compound & symmetry & system & method & remark & ionization potential [eV] \\
\hline
CaMgP2Se6 & No. 146 & free-standing 2D crystal, 1-layer & vdW-DF-cx & - & 6.21 \\
NaAlF4 (sodium aluminum fluoride) & No. 63 & (110)-oriented surface, 10.6 Å thick film & HSEsol & - & 9.69 \\
(110) YTaN2O surface & No. 26 & 9.0 Å thick film & DFT-r2SCAN & - & 4.58 \\
(100) HgZn4S4Se surface & No. 44 & 7.8 Å thick film & HSEsol & - & 6.29 \\
(010) CdZn3Se2Te2 surface & No. 8 & 4.2 Å thick film & DFT-PBEsol & - & 5.77 \\
HfZrS2Se2 & No. 6 & free-standing 2D crystal, N = 2 layers & rVV10 & doubtful & 5.90 \\
HgGaTeI & P3m1 & sheet, 1 layer & optB88-vdW & doubtful & 5.61 \\
SrSn2Se3 & - & (010) film, about 11 Å thick (on the ordered crystal's own axes) & DFT-r2SCAN & doubtful: this method may have relaxed the cell to another structure than the given one & 4.88 \\
Sr5SSe4 & I4/mmm & (100) surface, 8.7 Å film & HISS & - & 4.93 \\
HfZr2S6 (hafnium zirconium sulfide) & No. 148 & free-standing 2D crystal, 1-layer & HSE06+D3 & - & 7.06 \\
SrZnSi (strontium zinc silicide) & No. 194 & (11-20)-oriented surface, 8.5 Å thick film & DFT-HSE06 & - & 3.69 \\
(100) SnGe4Si surface & No. 119 & H-terminated 6.1 Å slab & MS1 & - & 4.63 \\
(100) HfAsP surface & No. 129 & 3.6 Å thick film & DFT-r2SCAN & - & 5.19 \\
(110) BeGeSb2 surface & No. 122 & 4.1 Å thick film & DFT-HSE06 & - & 5.29 \\
ScAlN2 (scandium aluminum nitride) & - & thin film exposing the (001) face, ~8 Å thick ({100} of the parent cubic lattice) & DFT-r2SCAN & - & 3.13 \\
La3AuS6 (lanthanum gold sulfide) & No. 2 & (110)-oriented surface, 7.1 Å thick film & HISS+SOC & - & 6.23 \\